crystal  system  functional  remark  Hf 4f7/2 binding energy (referenced to the vacuum level of the adsorbate-free surface, calibrated to one measured line) [eV]
aminated monoclinic HfO2(001) with 3.8 × 10¹⁴ cm⁻² bridging NH2 and 3.8 × 10¹⁴ cm⁻² bridging OH  surface Hf atom (bonded to 5 O and N, and to N of the adsorbate; 1.1 Å below the adsorbate-free surface's top heavy atom) beside the adsorbed product of the step N-H* + Hf(NMe2)4 → N-Hf(NMe2)3* + HNMe2, at a coverage of 0.95/nm²  PBEsol ΔSCF on r2SCAN+rVV10 geometries  its lab check passed, but had no case like this; the surface is metastable, as it has a lower form; its calibration, in a metal, may not carry over; the product may have lower forms; less sure for a transition metal in a compound  20.18